DFT results

Task: estimate the PBEsol result for CdHg2Se3 in Cm.
Answer: average distance from the Se site to its 4 nearest neighbors 2.652 Å